amorphous multicomponent oxide with In, Ga and Zn cations in a mole ratio of 4:1:1, Zn atom (bonded to 4 O at 1.84 to 2.05 Å), defect-free, quenched sample 6 by r2SCAN with semicore states (remark: such values missed their lab check; a learned potential made the glass) → ⁶⁷Zn C_Q -29.6 MHz
amorphous In-Ga-Zn oxide (In:Ga:Zn = 1:1:2), Zn atom (bonded to 4 O; 3.91 Å from the defect) at an O vacancy holding two H (charge +2; as one H on metal and a hydroxyl; the missing O was bonded to 2 In and 2 Zn; nearest metals Zn at 1.9 Å, In at 2.2 Å, In at 2.5 Å, Zn at 2.6 Å and Ga at 3.3 Å) by LAK on r2SCAN geometries (remark: such values missed their lab check; a learned potential made the glass) → ⁶⁷Zn C_Q 14.6 MHz
a-GaZnO (Ga:Zn = 1:1), Zn atom (bonded to 3 O; to 5 O without the defect; 2.79 Å from the defect) at an O vacancy holding two H (charge +2; as one H on metal and a hydroxyl; the missing O was bonded to 2 Ga and 1 Zn; nearest metals Ga at 1.8 Å, Zn at 2.2 Å, Ga at 2.9 Å, Zn at 3.1 Å and Ga at 3.2 Å) by LAK on r2SCAN geometries (remark: such values missed their lab check; a learned potential made the glass) → ⁶⁷Zn C_Q 55.2 MHz
a-GaZnO (Ga:Zn = 1:2), Zn atom (bonded to 4 O; 2.68 Å from the defect) at an O vacancy holding one H (charge -1; as H on metal; the missing O was bonded to 3 Ga; nearest metals Ga at 1.5 Å, Ga at 1.9 Å, Ga at 2.0 Å, Zn at 2.5 Å and Zn at 3.4 Å) by HSE06 on r2SCAN geometries (remark: such values missed their lab check; a learned potential made the glass; it may ionize in a larger cell; metals trap two of the electrons, and in HSE06 such forms are almost never as stable as charge +1) → ⁶⁷Zn C_Q 31.5 MHz
a-GaZnO (Ga:Zn = 1:5), Zn atom (bonded to 4 O at 1.87 to 2.27 Å), defect-free, quenched sample 7 by LAK on r2SCAN geometries (remark: such values missed their lab check; a learned potential made the glass) → ⁶⁷Zn C_Q 39.9 MHz
a-GaZnO (Ga:Zn = 2:1), Zn atom (bonded to 4 O at 1.92 to 1.96 Å), defect-free, quenched sample 5 by LAK on r2SCAN geometries (remark: such values missed their lab check; a learned potential made the glass) → ⁶⁷Zn C_Q -6.5 MHz
amorphous In-Ga-Zn oxide (In:Ga:Zn = 2:1:1), Zn atom (bonded to 5 O; 2.85 Å from the defect) at interstitial H (charge -1; as H on metal; nearest metals In at 1.8 Å, In at 2.7 Å, Zn at 2.8 Å, Zn at 2.9 Å and Zn at 3.5 Å) by r²SCAN (remark: such values missed their lab check; a learned potential made the glass; usually not the lowest form at this charge) → ⁶⁷Zn C_Q -23.1 MHz, asymmetry parameter η of the electric field gradient tensor 0.75
a-InZnO (In:Zn = 1:3), Zn atom (bonded to 4 O; 3.19 Å from the defect) at an O vacancy holding two H (charge +2; as one H on metal and a hydroxyl; the missing O was bonded to 4 Zn; nearest metals Zn at 1.9 Å, Zn at 1.9 Å, Zn at 2.1 Å, Zn at 3.2 Å and Zn at 3.4 Å) by HSE06 on r2SCAN geometries (remark: such values missed their lab check; a learned potential made the glass) → ⁶⁷Zn C_Q -26.3 MHz